Computed values

r2SCAN, of the electrons alone, at long wavelengths run on V₂AlCoO₈ [P2, monoclinic] finished: refractive index = 3.164, birefringence = 0.367
r2SCAN, of the electrons alone, at long wavelengths run on Al₂Sc₃C₂O₂N [R-3m, rhombohedral] finished: refractive index = 2.855, birefringence = 0.426
r2SCAN, of the electrons alone, at long wavelengths run on alpha-VNaO₃ [C2/c, monoclinic] finished: refractive index = 1.780, birefringence = 0.211 [expt.: VNaO3 (β, metamunirite, Pnma): refractive index = 1.78 (at 589 nm, least principal value)]
r2SCAN, of the electrons alone, at long wavelengths run on NaLi₂B₃F₁₂ [Cmcm, orthorhombic] finished: refractive index = 1.334, birefringence = 0.002
PBEsol, of the electrons alone, at long wavelengths run on AcCsO₂ [R3m, rhombohedral] finished: refractive index = 2.022, birefringence = 0.049
r2SCAN, of the electrons alone, at long wavelengths run on alpha-Cr₂BaO₇ finished: refractive index = 1.823, birefringence = 0.084
r2SCAN, of the electrons alone, at long wavelengths run on RbYS2 [R-3m] finished: refractive index = 2.100, birefringence = 0.206
r2SCAN, of the electrons alone run on CuYBaS₃ [Cmcm, orthorhombic] finished: refractive index = 2.456, birefringence = 0.159
r2SCAN, of the electrons alone, at long wavelengths run on TaNS [R-3m] finished: refractive index = 3.116, birefringence = 1.234
r2SCAN, of the electrons alone run on YAgS₂ [R-3m, rhombohedral] finished: refractive index = 2.604, birefringence = 0.115
r2SCAN, of the electrons alone, at long wavelengths run on V₂ZrO₇ [R-3m, rhombohedral] finished: refractive index = 1.882, birefringence = 0.026
r2SCAN, of the electrons alone, at long wavelengths run on SrBa₃N₂F₂ [Cm, monoclinic] finished: refractive index = 2.204, birefringence = 0.230
r2SCAN, of the electrons alone, at long wavelengths run on GaLuF₆ [R-3, rhombohedral] finished: refractive index = 1.451, birefringence = 0.007
r2SCAN, of the electrons alone, at long wavelengths run on Na₃H₃O₂ [Cm, monoclinic] finished: refractive index = 1.567, birefringence = 0.046
r2SCAN, of the electrons alone, at long wavelengths run on α-Li₃BN₂ finished: refractive index = 1.909, birefringence = 0.060
r2SCAN, of the electrons alone, at long wavelengths run on HfZnF₆ [R-3, rhombohedral] finished: refractive index = 1.483, birefringence = 0.009
r2SCAN, of the electrons alone, at long wavelengths run on WO₃ [Fd-3m, cubic] finished: refractive index = 2.310, birefringence = 0.000 [expt.: WO3 (P21/c): refractive index = 2.5 (single crystal, 298 K, mean of principal indices, modified Chaulnes method), size of the birefringence = 0.42 (single crystal, 298 K, maximum birefringence, modified Chaulnes method)]
r2SCAN, of the electrons alone, at long wavelengths run on MoNbCsO₆ [Ima2, orthorhombic] finished: refractive index = 2.150, birefringence = 0.199
r2SCAN, of the electrons alone, at long wavelengths run on Cs₂GeF₆ [P-3m1, trigonal] finished: refractive index = 1.477, birefringence = 0.022
r2SCAN, of the electrons alone, at long wavelengths run on MgLa₂O₄ [P4₂/ncm, tetragonal] finished: refractive index = 2.108, birefringence = 0.084
PBEsol, of the electrons alone, at long wavelengths run on Li₃NaCsCl₅ [Pm, monoclinic] finished: refractive index = 1.621, birefringence = 0.031
r2SCAN, of the electrons alone, at long wavelengths run on Ti₃Zn₂O₈ [R-3m, rhombohedral] finished: refractive index = 2.316, birefringence = 0.466
r2SCAN, of the electrons alone, at long wavelengths run on Al₃ScMgSiN₆ [P2₁, monoclinic] finished: refractive index = 2.146, birefringence = 0.051
r2SCAN, of the electrons alone, at long wavelengths run on Rb₃Nb₃O₁₂B₂ [P31m, trigonal] finished: refractive index = 2.023, birefringence = 0.070
r2SCAN, of the electrons alone, at long wavelengths run on CaPO₃F [P2₁/m, monoclinic] finished: refractive index = 1.568, birefringence = 0.074
r2SCAN, of the electrons alone, at long wavelengths run on Ho2O3 [C2/m] finished: refractive index = 2.013, birefringence = 0.040 [expt.: refractive index = 2.03 (B, at 589 nm)]
PBEsol, of the electrons alone, at long wavelengths run on KCa4(BO3)3 [Ama2] finished: refractive index = 1.796, birefringence = 0.043
r2SCAN, of the electrons alone, at long wavelengths run on Ce3GeO8 [I-42m] finished: refractive index = 2.533, birefringence = 0.022
r2SCAN, of the electrons alone, at long wavelengths run on Ga₂S₃ [Imm2, orthorhombic] finished: refractive index = 2.339, birefringence = 0.055 [expt.: Ga2S3 (β, monoclinic, Cc): size of the birefringence = 0.0239 (single crystal)]
r2SCAN, of the electrons alone, at long wavelengths run on MoVRbO₆ [Cc, monoclinic] finished: refractive index = 2.215, birefringence = 0.152
r2SCAN, of the electrons alone run on Ti₃Ba₄GeO₁₂ [R3m, rhombohedral] finished: refractive index = 2.304, birefringence = 0.038
r2SCAN, of the electrons alone, at long wavelengths run on zhangpeishanite (BaClF) finished: refractive index = 1.678, birefringence = 0.012 [expt.: refractive index = 1.64 (tetragonal, at 589 nm)]